DFT results

crystal & case & method & remark & O-Ru bond length (min) [Å] & longest O–Ru bond length [Å] & interatomic distance of the O-Mg bond (substrate to adsorbate) [Å] \\
\hline
Ru(0001) with a quarter monolayer of atomic oxygen adsorbed at hcp hollows in a (2×2) arrangement & surface O atom (bonded to 3 Ru, and to Mg of the adsorbate; 0.1 Å above the adsorbate-free surface's top heavy atom) beside intact adsorbed MgCp2, 0.99 nm⁻² coverage & r2SCAN+rVV10 & partly dissociated, with a bond stretched by over 18% & 2.05 & 2.07 & 1.97 \\